Chevrel phase LiMo6Se8: theory against experiment

Band gap. Calculations give 0.00 eV with DFT (r2SCAN) and 0.00 eV with hybrid DFT (HSE06). In the lab it is 0 eV (a metal, no gap).